Task: estimate the MS0 result for CaSn2Te3 (space group P-3m1, trigonal).
Answer: electron effective mass 0.18 m_e